DFT results

HSE06 ΔSCF on r2SCAN geometries gives the germanium–vacancy complex (Ge_Y–V_O) in cubic yttria (#206) (charge +1, on the Y site with 6 O at 2.25 to 2.33 Å, atom: O with 1 Ge at 1.92 Å and 3 Y at 2.34 to 2.41 Å, 1.9 Å from the defect) (remark: such values missed their lab check) an O 1s binding energy shift with respect to the pristine bulk of 0.58 eV.
HSE06 ΔSCF gives an O atom (bonded to 1 H at 0.96 Å, 1 Al at 1.91 Å and 1 In at 2.11 Å; bonded to the added H; 0.6 Å into the amorphous In3GaZn2O8 from the interface) at an In vacancy with added 2 H (charge -1; 2.0 Å into the amorphous In3GaZn2O8 from the interface) in a stack of all-amorphous Al₂O₃-on-In₃GaZn₂O₈ stack (remark: atoms' shifts narrowly missed their lab check; one small model of the interface) a ΔBE (O 1s, same atom, with defect minus without) of 1.48 eV.
RPBE ΔSCF on r2SCAN+rVV10 geometries predicts that an O atom (bonded to H and C; donating an H bond to O) of intact adsorbed acetylacetone (enol) on uncovered (111) face of palladium (coverage 0.95 per nm²) (remark: not checked against measurements) has a core-level O 1s binding-energy shift (relative to O bonded to H and C in gaseous Hacac, after adding the adsorbate-free surface's work function) of -1.37 eV.
HSE06 ΔSCF on r2SCAN geometries gives an O atom (neighbours Zn at 1.84 Å (which has 4 O), Zn at 1.84 Å (4 O), In at 2.11 Å (4 O); H at 2.26 Å; 2.26 Å from the defect) at an O vacancy with one H 4.1 Å away (charge -1; as H on metal; the missing O was bonded to 1 In and 3 Zn; the metals nearest to the vacant site are In at 1.4 Å, Zn at 1.8 Å, Zn at 2.1 Å, Zn at 2.7 Å and Zn at 3.3 Å) in a-In-Zn-O (cation ratio In:Zn = 1:3) (remark: not checked against measurements; a learned potential made the glass; it may ionize in a larger cell; metals trap two of the electrons, and in HSE06 such forms are almost never as stable as charge +1; without the cell's charged background, about 0.2 eV higher per unit of positive charge) a ΔEB(O 1s) with respect to the pristine-film O average of -1.26 eV.
HSE06 ΔSCF on r2SCAN+rVV10 geometries gives an O atom (in C10H28GeO2SbSi2; bonded to C and Ge; accepting an H bond from O; one of 2 alike) of the adsorbed product of the step O-Ge(OEt)3* + Sb(SiMe3)3 → O-Ge(OEt)2(Sb(SiMe3)2)* + SiMe3(OEt) (earlier: Ge(OEt)4 binds at O-H and loses OEt as EtOH) on α-cristobalite SiO₂(101) surface with 4.9 single silanol groups per nm² (coverage 0.61 per nm²) (remark: not checked against measurements; the product may have lower forms; less sure, as electrons probably drifted into a level that the hole pulls down) a core-level O 1s binding-energy shift (relative to O bonded to C and Ge in gaseous Ge(OEt)4) of 0.07 eV.
RPBE ΔSCF on r2SCAN+rVV10 geometries predicts that an O atom (in C6MoO5; bonded to C, and to Ti of the surface) of reacted Mo(CO)6 (split into C6MoO5 (on Si and Ti) and O (on Si and Ti)) on bare C54-TiSi2(001) (coverage 0.64 per nm²) (remark: not checked against measurements; the thin slab distorts; the surface is metastable, as it has a lower form; other products may be lower) has an O 1s XPS chemical shift (work function of the adsorbate-free surface added) from O bound to C in gas-phase molybdenum hexacarbonyl of -2.89 eV.
HSE06 ΔSCF on r2SCAN geometries predicts that an O atom (neighbours Zn at 2.05 Å (which has 4 O), In at 2.15 Å (5 O), In at 2.16 Å (6 O), In at 2.41 Å (6 O); 2.56 Å from the defect) at an O vacancy (charge +2; the missing O was bonded to 3 In and 2 Zn; nearest metals In at 2.3 Å, Zn at 2.5 Å, In at 2.5 Å, Zn at 2.5 Å and In at 2.6 Å) in amorphous indium gallium zinc oxide with an atomic ratio of In:Ga:Zn = 4:1:1 (remark: not checked against measurements; a learned potential made the glass; includes a lasting rearrangement of the glass; without the cell's charged background, about 0.2 eV higher per unit of positive charge) has a ΔEB(O 1s) with respect to the pristine-film O average of 0.08 eV.
r2SCAN ΔSCF on r2SCAN+rVV10 geometries predicts that a surface O atom (bonded to 3 La, and to Al of the adsorbate; 0.3 Å below the adsorbate-free surface's top heavy atom) beside the adsorbed product of the step O-H* + AlMe3 → O-AlMe2* + CH4 on hydroxylated hexagonal La₂O₃(0001) (10.0 OH/nm²) (coverage 0.83 per nm²) (remark: its lab check passed, but had no case like this; one of several forms of this termination; the surface is metastable, as it has a lower form; the substrate's O line converged slowly; the product may have lower forms; a little less sure, as it converged slowly) has an O 1s core-level shift with respect to the substrate line of 0.49 eV and a final-state (screening) contribution to the O 1s binding energy shift from the substrate line of 0.63 eV.
PBEsol ΔSCF on r2SCAN+rVV10 geometries gives an O atom (in HO2; bonded to H and O, and to Ti of the surface; donating an H bond to N) of reacted O3 (split into HO2 (with H from the slab, on Ti) and O (on Ti)) on NH-terminated TiN(111) (1 ML of NH on the sites of the next N layer) (coverage 1.08 per nm²) (remark: not checked against measurements; an idealized termination; other products may be lower) an O 1s XPS BE shift (ref. O bonded to O in O₃ gas, adsorbate-free surface WF added) of -6.61 eV.
HSE06 ΔSCF gives an O atom (bonded to 2 Si at 1.65 to 1.67 Å with an angle of 138°; 2.4 Å from the defect's centre; 0.1 Å into the Si0.75Ge0.25 from the Si0.75Ge0.25/SiO2 interface at the channel's upper face) at a Si dangling bond (backed by one Ge, one O and one Si) with added Br (charge 0; 0.2 Å into the Si0.75Ge0.25 from the Si0.75Ge0.25/SiO2 interface at the channel's upper face) in a stack of Si₀.₇₅Ge₀.₂₅(001) channel strained to Si with HfO₂/SiO₂ as gate dielectric (remark: atoms' shifts narrowly missed their lab check; one small model of the interface; the alloy is an ordered stand-in) a ΔBE (O 1s, same atom, with defect minus without) of 0.17 eV.
HSE06 ΔSCF on r2SCAN+rVV10 geometries gives an O atom (in C12H10Co2O6; bonded to C; one of 4 alike) of reacted dicobalt hexacarbonyl tert-butylacetylene (rearranged) on ZrO₂(-111) (monoclinic, clean surface) (coverage 0.75 per nm²) (remark: not checked against measurements; other products may be lower; less sure, as electrons probably drifted into a level that the hole pulls down) a core-level O 1s binding-energy shift (relative to O bonded to C in gaseous CCTBA) of -0.39 eV.
PBEsol ΔSCF on HSE06 geometries gives an O atom (bonded to 2 Si at 1.69 to 1.71 Å and 1 Hf at 2.40 Å; 3.3 Å from the defect's centre; 1.5 Å into the amorphous SiO2 from the interface) at interstitial O (charge -2; 1.4 Å into the amorphous SiO2 from the interface) in a stack of all-amorphous HfO₂-on-SiO₂ stack (remark: atoms' shifts narrowly missed their lab check; one small model of the interface; includes a wider rearrangement of the stack) a ΔBE (O 1s, same atom, with defect minus without) of -0.34 eV, an initial-state O 1s binding energy shift relative to the same atom in the defect-free structure of -0.43 eV and an O 1s chemical shift due to final-state effects, relative to the same atom in the defect-free system of 0.09 eV.
r2SCAN ΔSCF predicts that an O atom (neighbours Zn at 1.94 Å (which has 4 O), Zn at 1.96 Å (4 O), Zn at 1.97 Å (4 O), In at 2.36 Å (6 O)) in amorphous indium gallium zinc oxide with an atomic ratio of In:Ga:Zn = 1:3:6 (defect-free, quenched sample 8) (remark: not checked against measurements; a learned potential made the glass) has a ΔEB(O 1s) with respect to the pristine-film O average of -0.41 eV.
HSE06 ΔSCF gives an O atom (bonded to 2 Si at 1.61 to 1.62 Å with an angle of 156°; 4.1 Å from the defect's centre; 0.3 Å into the amorphous SiO2 from the interface) at a Si vacancy with added 3 H (charge +1; 3.3 Å into the Si from the interface) in a stack of model structure 3 for the SiO₂-on-Si(001) system (remark: atoms' shifts narrowly missed their lab check; one small model of the interface) a ΔBE (O 1s, same atom, with defect minus without) of 0.25 eV.
r2SCAN ΔSCF gives an O atom (of a hydroxyl; neighbours In at 2.14 Å (which has 5 O), In at 2.25 Å (5 O); H at 0.979 Å; 0.98 Å from the defect) at interstitial H (charge +1; as a hydroxyl; nearest metals In at 2.6 Å, In at 2.6 Å, In at 2.6 Å, Zn at 2.7 Å and Zn at 3.0 Å) in a-InGaZnO₄ (cooling rate 3 K/ps) (remark: a learned potential made the glass; without the cell's charged background, about 0.2 eV higher per unit of positive charge) a ΔEB(O 1s) with respect to the pristine-film O average of 0.96 eV.
r2SCAN ΔSCF on HSE06 geometries gives an added O atom (bonded to 1 H at 0.96 Å and 2 Al at 1.84 to 2.05 Å; 0.7 Å into the amorphous Al2O3 from the interface) at an As dangling bond (backed by one Al, one Ga and one In) with added OH (charge -1; spin moment 1 μB; 0.1 Å into the In0.5Ga0.5As from the interface) in a stack of Al₂O₃-covered, arsenic-terminated In₀.₅Ga₀.₅As(001) (remark: atoms' shifts narrowly missed their lab check; one small model of the interface; the alloy is an ordered stand-in; the mean of any spin-split line; the passivant doesn't stay bonded at the defect; the defect has rebonded away from its first site) an EB − ⟨EB⟩ for O 1s (average taken inside the amorphous Al₂O₃ without the defect) of -0.39 eV.
LAK ΔSCF on r2SCAN geometries gives an O atom (neighbours Zn at 1.88 Å (which has 3 O), Zn at 1.99 Å (4 O), Zn at 2.14 Å (4 O), In at 2.20 Å (6 O); 3.05 Å from the defect) at an O vacancy (charge +2; the missing O was bonded to 4 Zn; nearest metals Zn at 2.0 Å, Zn at 2.1 Å, Zn at 2.3 Å, Zn at 2.5 Å and Zn at 3.5 Å) in a-In-Zn-O (cation ratio In:Zn = 1:2) (remark: not checked against measurements; a learned potential made the glass; includes a lasting rearrangement of the glass; without the cell's charged background, about 0.2 eV higher per unit of positive charge) a ΔEB(O 1s) with respect to the pristine-film O average of 0.35 eV.
HSE06 ΔSCF gives an O atom (bonded to 2 Si at 1.62 Å with an angle of 147°; 3.4 Å from the defect's centre; 2.5 Å into the amorphous SiO2 from the Si/SiO2 interface at the channel's upper face) at a Si dangling bond (backed by two Si and one O) with added NH2 (charge 0; 0.2 Å into the amorphous SiO2 from the Si/SiO2 interface at the channel's upper face) in a stack of HfO2/SiO2 on Si(001) (remark: atoms' shifts narrowly missed their lab check; one small model of the interface) an O 1s core-level shift relative to the mean binding energy inside the defect-free amorphous SiO₂ on the channel's upper face of 0.10 eV.
LAK ΔSCF on r2SCAN geometries predicts that an O atom (neighbours In at 2.07 Å (which has 5 O), In at 2.21 Å (6 O), In at 2.26 Å (6 O), In at 2.51 Å (5 O); 2.67 Å from the defect) at an O vacancy (charge 0; the missing O was bonded to 4 In; nearest metals In at 1.4 Å, In at 2.0 Å, In at 2.4 Å, In at 2.5 Å and Zn at 3.3 Å) in a-In-Zn-O (cation ratio In:Zn = 1:1) (remark: not checked against measurements; a learned potential made the glass) has a ΔEB(O 1s) with respect to the pristine-film O average of -0.23 eV.
LAK ΔSCF on r2SCAN geometries predicts that an O atom (neighbours Ga at 1.81 Å (which has 4 O), Ga at 1.91 Å (4 O), Ga at 2.01 Å (6 O); 3.63 Å from the defect) at an O vacancy (charge 0; the missing O was bonded to 3 Ga; nearest metals Ga at 1.4 Å, Ga at 1.8 Å, Ga at 2.2 Å, Ga at 3.4 Å and Ga at 3.4 Å) in amorphous In-Ga oxide (In:Ga = 1:5) (remark: not checked against measurements; a learned potential made the glass) has a ΔEB(O 1s) with respect to the pristine-film O average of 0.16 eV.
LAK ΔSCF on r2SCAN geometries predicts that an O atom (of a hydroxyl; neighbours In at 2.11 Å (which has 5 O), In at 2.17 Å (5 O); H at 0.974 Å; 0.97 Å from the defect) at interstitial H (charge -1; as a hydroxyl; nearest metals Ga at 2.5 Å, In at 2.7 Å, In at 2.8 Å, In at 3.2 Å and Ga at 3.2 Å) in amorphous In-Ga-Zn oxide (In:Ga:Zn = 1:4:1) (remark: a learned potential made the glass; metals trap two of the electrons, and in HSE06 such forms are almost never as stable as charge +1; without the cell's charged background, about 0.2 eV higher per unit of positive charge) has a ΔEB(O 1s) with respect to the pristine-film O average of 0.75 eV.
HSE06 ΔSCF on r2SCAN+rVV10 geometries gives an O atom (bonded to C and Hf, and to Al of the surface) of intact adsorbed Hf(OEt)4 on a-Al₂O₃ functionalized with OH at 7.2 groups/nm² (coverage 0.45 per nm²) (remark: not checked against measurements; one small patch, and a learned potential made the glass; the surface is metastable, as it has a lower form; a bond of the surface opens) a core-level O 1s binding-energy shift (relative to O bonded to C and Hf in gaseous Hf(OEt)4, a mean over 4 such atoms) of -0.43 eV.
LAK ΔSCF on r2SCAN geometries gives an O atom (of a hydroxyl; neighbours Ga at 1.97 Å (which has 4 O), In at 2.16 Å (5 O), Zn at 2.35 Å (5 O); H at 0.994 Å; 0.99 Å from the defect) at interstitial H (charge +1; as a hydroxyl; nearest metals Ga at 2.3 Å, In at 2.5 Å, Ga at 2.8 Å, In at 2.9 Å and Zn at 3.0 Å) in amorphous indium gallium zinc oxide with an atomic ratio of In:Ga:Zn = 5:1:3 (remark: a learned potential made the glass; includes a lasting rearrangement of the glass; without the cell's charged background, about 0.2 eV higher per unit of positive charge) a ΔEB(O 1s) with respect to the pristine-film O average of 1.87 eV.
PBEsol ΔSCF on r2SCAN geometries gives an O atom (bonded to 3 Hf at 2.01 to 2.16 Å; 2.7 Å from the defect's centre; 4.1 Å into the monoclinic HfO2(010) from the electrode's outer plane) at H on O's site (2.0 Å into the monoclinic HfO2(010) from the electrode's outer plane) in a stack of monoclinic HfO₂(010) sandwiched between TiN(001) electrodes with an excess of 3.7 O atoms/nm² (remark: atoms' shifts narrowly missed their lab check; one small model of the interface; the shift's zero is unsure by a few tenths of an eV) a ΔBE(O 1s) vs. the defect-free m-HfO₂(010) mean at 3–5.5 Å from the metal of -0.11 eV, an O 1s initial-state BE shift relative to the average for atoms between 3 and 5.5 Å from the metal in pristine monoclinic HfO₂(010) of -0.08 eV and an O 1s ΔBE, final-state part (ref. mean line 3–5.5 Å from the metal in defect-free m-HfO₂(010)) of -0.03 eV.
PBEsol ΔSCF on HSE06 geometries gives an O atom (bonded to 1 Ga at 1.97 Å, 1 Zn at 2.09 Å and 2 In at 2.11 to 2.45 Å; 1.2 Å from the defect's centre; 6.8 Å into the amorphous InGaZnO4 from the other interface) at an O vacancy (charge +2; 6.4 Å into the amorphous InGaZnO4 from the interface) in a stack of amorphous Al2O3 on amorphous InGaZnO4 (remark: atoms' shifts narrowly missed their lab check; one small model of the interface; includes a wider rearrangement of the stack; atoms move off their sites; the defect has rebonded away from its first site) an EB − ⟨EB⟩ for O 1s (average taken inside the amorphous InGaZnO₄ without the defect) of 0.88 eV, an O 1s core-level shift in the initial-state approximation, relative to the average for atoms inside the amorphous InGaZnO₄ in the absence of the defect of 1.03 eV and an O 1s CLS, screening part (ref. mean line inside defect-free a-InGaZnO₄) of -0.15 eV.
HSE06 ΔSCF predicts that an O atom (bonded to 1 H at 0.96 Å, 1 Ga at 1.85 Å and 1 In at 2.34 Å; bonded to the added H; 3.4 Å into the amorphous InGa3Zn2O8 from the interface) at C on O's site with added H (charge +7; 2.9 Å into the amorphous InGa3Zn2O8 from the interface) in a stack of all-amorphous HfO₂-on-InGa₃Zn₂O₈ stack (remark: atoms' shifts narrowly missed their lab check; one small model of the interface; includes a wider rearrangement of the stack; an unsure alignment; atoms move off their sites) has an EB − ⟨EB⟩ for O 1s (average taken inside the amorphous InGa₃Zn₂O₈ without the defect) of 2.74 eV.
PBEsol ΔSCF on r2SCAN+rVV10 geometries gives an O atom (in C12H10Co2O6; bonded to C, and to Al of the surface; O-C 1.28 Å, O-surface Al 1.88 Å; one of 3 alike) of reacted dicobalt hexacarbonyl tert-butylacetylene (rearranged) on clean AlN(10-10) slab (coverage 0.59 per nm²) (remark: not checked against measurements; other products may be lower) a core-level O 1s binding-energy shift (relative to O bonded to C in gaseous CCTBA) of -2.49 eV.
r2SCAN ΔSCF on HSE06 geometries predicts that an O atom (bonded to 3 In at 2.16 to 2.39 Å and 1 Hf at 2.19 Å; 4.6 Å from the defect's centre; 1.1 Å into the amorphous In3GaZn2O8 from the interface) at an O vacancy (charge 0; 0.5 Å into the amorphous In3GaZn2O8 from the interface) in a stack of amorphous HfO2 on amorphous In3GaZn2O8 (remark: atoms' shifts narrowly missed their lab check; one small model of the interface) has an EB − ⟨EB⟩ for O 1s (average taken inside the amorphous In₃GaZn₂O₈ without the defect) of 0.12 eV.
r2SCAN ΔSCF on HSE06 geometries predicts that an O atom (bonded to 1 Si at 1.70 Å and 2 Al at 1.78 to 1.86 Å; 4.0 Å from the defect's centre; 0.6 Å into the amorphous Al2O3 from the interface) at an O vacancy with added 2 H (charge +4; 2.4 Å into the amorphous Al2O3 from the interface) in a stack of all-amorphous Al₂O₃-on-SiO₂ stack (remark: atoms' shifts narrowly missed their lab check; one small model of the interface; includes a wider rearrangement of the stack; an unsure alignment; atoms move off their sites; the passivant doesn't stay bonded at the defect) has a ΔBE (O 1s, same atom, with defect minus without) of 1.84 eV.
PBEsol ΔSCF on HSE06 geometries gives an O atom (bonded to 3 Si at 1.74 to 1.77 Å; 4.5 Å from the defect's centre; 5.7 Å into the amorphous SiO2 from the interface) at an O vacancy (charge +2; 3.2 Å into the amorphous SiO2 from the interface) in a stack of amorphous SiO2 on amorphous InGaZnO4 (remark: atoms' shifts narrowly missed their lab check; one small model of the interface; includes a wider rearrangement of the stack; atoms move off their sites; not converged with the cell's size) a ΔBE (O 1s, same atom, with defect minus without) of 3.06 eV and an initial-state O 1s binding energy shift relative to the same atom in the defect-free structure of 3.35 eV.
LAK ΔSCF on r2SCAN geometries gives an O atom (of a hydroxyl; neighbours Zn at 2.09 Å (which has 5 O), In at 2.21 Å (6 O), In at 2.39 Å (6 O); H at 0.972 Å; 0.97 Å from the defect) at interstitial H (charge -1; as a hydroxyl; nearest metals In at 2.5 Å, In at 2.6 Å, Zn at 2.6 Å, Zn at 2.7 Å and Zn at 2.7 Å) in amorphous indium gallium zinc oxide with an atomic ratio of In:Ga:Zn = 3:1:2 (remark: a learned potential made the glass; metals trap two of the electrons, and in HSE06 such forms are almost never as stable as charge +1; includes a lasting rearrangement of the glass; without the cell's charged background, about 0.2 eV higher per unit of positive charge) a ΔEB(O 1s) with respect to the pristine-film O average of 1.53 eV.
PBEsol ΔSCF on HSE06 geometries predicts that an O atom (bonded to 2 Si at 1.63 to 1.65 Å with an angle of 166°; 4.7 Å from the defect's centre; 2.6 Å into the amorphous SiO2 from the Si/SiO2 interface at the channel's lower face) at an O vacancy (charge 0; 0.9 Å into the amorphous Hf0.5Zr0.5O2 from the SiO2/Hf0.5Zr0.5O2 interface nearest the channel's lower face) in a stack of Hf₀.₅Zr₀.₅O₂/SiO₂ bilayer on (001) silicon (remark: atoms' shifts narrowly missed their lab check; one small model of the interface) has a ΔBE (O 1s, same atom, with defect minus without) of -0.20 eV, an initial-state O 1s binding energy shift relative to the same atom in the defect-free structure of -0.18 eV and an O 1s chemical shift due to final-state effects, relative to the same atom in the defect-free system of -0.02 eV.